When Sn3Ge2 (Cm) is calculated with r2SCAN meta-GGA, the length of lattice vector a is 10.92 Å, the lattice parameter b is 5.491 Å and the c lattice constant is 8.376 Å.
When a sheet of OsO2Cl2 (I4/mmm) (1 layer) is calculated with DFT-LDA (remark: doubtful), the work function φ is 7.13 eV.
We ran r2SCAN meta-GGA on CdPb5S6 (P-3m1) and found that its V/N is 25.5 Å³/atom.
When a (110) slab of C3HfTaV (I4mm) (slab thickness = 6.6 Å) is calculated with r2SCAN meta-GGA, the near-Fermi-level density of states (DOS, window half-width ≈ 0.2 eV) is 0.350 states/eV per atom.
When NScTi (Pnma) is calculated with MS-PBEl (remark: doubtful: it includes the strain energy of another functional's geometry), the formation energy per atom is -1.17 eV per atom.
We ran HISS on MgRh6Si4 (P-6m2) and found that its near-Fermi-level density of states (DOS, window half-width ≈ 0.4 eV) is 0.249 states/eV per atom.
When sulfur substituting for nitrogen (S_N) (site 1 of 3) in In2NP (P3m1) (sublattice concentration 1/9) is calculated with r2SCAN meta-GGA, the length of lattice vector a is 3.900 Å, the c lattice constant is 19.07 Å, the average bond length at the dopant site (4 nearest neighbors) is 2.646 Å and the change in average atomic volume is 2.912 %.
When LaP2PdRh (P4/nmm) is calculated with PET-OMAD-S (machine-learned potential), the formation energy per atom is -1.15 eV per atom.